DFT results

Q: What does r²SCAN+rVV10 + transition-state theory with a kT/h prefactor give for a normal Si-O bond in the near-interface region of the SiO2/Si(001) stack (0.7 Å into the amorphous SiO2 from interface 1, total charge 0, reaction: among the atoms of Si-O + HF, a step that breaks F-H and forms Si-F and O-H) (remark: one path at one site in one model; a more direct path may be much lower; the reactants have a lower arrangement; not checked against measurements)?
A: The decadic logarithm of the forward rate constant in 1/s, corrected for zero-point energy, at 125 °C is 2.4 and the decadic logarithm of the forward rate constant in 1/s, corrected for zero-point energy, at 400 °C is 6.9.

Task: estimate the LC-ωPBE + transition-state theory with a kT/h prefactor result for a Si dangling bond with three C back bonds near the interface of SiO2 on 4H-SiC{0001} polar faces (0.8 Å into the 4H-SiC from interface 1, the Si face, (0001), of 4H-SiC against SiO2, total charge 0, reaction: Si• + H2S → Si-SH + H) (remark: one path at one site in one model; more than one step, with one saddle converged; not checked against measurements).
Answer: decadic logarithm of the forward rate constant in 1/s, corrected for zero-point energy, at 125 °C -6.1 and decadic logarithm of the forward rate constant in 1/s, corrected for zero-point energy, at 400 °C 1.9

Q: What does r²SCAN+rVV10 + transition-state theory with a kT/h prefactor give for an O vacancy near the interface of Al2O3 on As-terminated In0.5Ga0.5As(001) (5.2 Å into the amorphous Al2O3 from interface 1, the upper As-terminated (001) face of In0.5Ga0.5As against Al2O3, total charge 0, reaction: the O vacancy + H2 → 2 H on its cations) (remark: one path at one site in one model; not checked against measurements)?
A: The decadic logarithm of the forward rate constant in 1/s, corrected for zero-point energy, at 125 °C is 7.6, the decadic logarithm of the forward rate constant in 1/s, corrected for zero-point energy, at 400 °C is 10.0, the log10 k_−1 (k_−1 in s⁻¹, reverse step, ZPE-corrected) at 125 °C is -10.0 and the log10 k_−1 (k_−1 in s⁻¹, reverse step, ZPE-corrected) at 400 °C is -0.4.